| formula | symmetry | method | result | experiment |
|---|---|---|---|---|
| GeLiO₅Ta | Cc, No. 9 | HSE06 | calculated smallest valence-to-conduction band separation at the same k-point 5.35 eV | - |
| Ba2Cd(BO3)2 | C2/m | r2SCANh | calculated smallest valence-to-conduction band separation at the same k-point 4.89 eV; ρ_calc 5.61 g/cc; energy relative to competing phases -30 meV atom⁻¹ | - |
| Bi₃I₂LiO₄ | Amm2, No. 38 | HSE06 | calculated smallest valence-to-conduction band separation at the same k-point 3.27 eV | - |
| AlF₅Mg | Cm, No. 8 | HSE06 | calculated smallest valence-to-conduction band separation at the same k-point 9.40 eV; ρ_calc 2.92 g/cc; energy relative to competing phases 81 meV atom⁻¹ | - |
| Ba₂CuO₄Y | P4/mmm, No. 123 | HSE06 | calculated smallest valence-to-conduction band separation at the same k-point 3.32 eV | - |
| SbSO2F5 | Cc | r2SCAN+D4 | calculated smallest valence-to-conduction band separation at the same k-point 3.97 eV | - |
| F₂OTi | P4/mbm, No. 127 | r2SCAN+rVV10 | calculated smallest valence-to-conduction band separation at the same k-point 2.71 eV | - |
| CsIn₅S₈ | C2/m, No. 12 | HSE06 | calculated smallest valence-to-conduction band separation at the same k-point 2.38 eV | - |
| NiO₃Se | Pnma, No. 62 | r2SCAN+U | calculated smallest valence-to-conduction band separation at the same k-point 3.41 eV | - |
| Ca₆Fe₂Li₂N₅ | C2/m, No. 12 | r2SCAN | calculated smallest valence-to-conduction band separation at the same k-point 0.77 eV | - |
| ordered Rb₀.₈K₀.₂Au | I4/m, No. 87 | PBE | calculated smallest valence-to-conduction band separation at the same k-point 2.31 eV | - |
| diaspore (AlHO₂) | - | HSE06 | calculated smallest valence-to-conduction band separation at the same k-point 7.74 eV | - |
| I₅K₇ | C2/m, No. 12 | HSEsol | calculated smallest valence-to-conduction band separation at the same k-point 1.10 eV; ρ_calc 2.60 g/cc; energy relative to competing phases 109 meV atom⁻¹ | - |
| ClCu | P6₃, No. 173 | HSE06 | calculated smallest valence-to-conduction band separation at the same k-point 3.41 eV | ClCu (F-43m): band gap 3.3 eV |
| F₆TiV | R-3, No. 148 | HSE06 | calculated smallest valence-to-conduction band separation at the same k-point 1.04 eV | - |
| Ca₃La₂Te₆ | R-3m, No. 166 | HSE06 | calculated smallest valence-to-conduction band separation at the same k-point 2.36 eV | - |
| Na₂Pd₄Pt₃S₈ | Immm, No. 71 | HSE06 | calculated smallest valence-to-conduction band separation at the same k-point 1.46 eV | - |
| K₄O₇V₂ | C2/m, No. 12 | HSE06 | calculated smallest valence-to-conduction band separation at the same k-point 5.12 eV | - |
| Cs₂Hf₅O₁₁ | C2/m, No. 12 | r2SCANh | calculated smallest valence-to-conduction band separation at the same k-point 5.14 eV; calculated Eg (with SOC) 5.01 eV; ρ_calc 8.34 g/cc; energy relative to competing phases 81 meV atom⁻¹ | - |
| NH4SnI3 | R3m | HSE06 | calculated smallest valence-to-conduction band separation at the same k-point 0.98 eV | - |
| AlK₂LiP₂ | Ibam, No. 72 | HSEsol | calculated smallest valence-to-conduction band separation at the same k-point 2.99 eV; ρ_calc 2.15 g/cc; energy relative to competing phases -76 meV atom⁻¹ | - |
| F₂FeO₃Ru | C2, No. 5 | r2SCAN | calculated smallest valence-to-conduction band separation at the same k-point 0.80 eV | - |
| AuF₂LaO₂ | C2/c, No. 15 | HSE06 | calculated smallest valence-to-conduction band separation at the same k-point 2.51 eV | - |
| Cs2MgGe4 | F-43m | HSE06 | calculated smallest valence-to-conduction band separation at the same k-point 1.73 eV | - |